crystal; space group; method; bulk modulus K [GPa]
AlScAg₂O₄; P3̄m1; revPBE; 125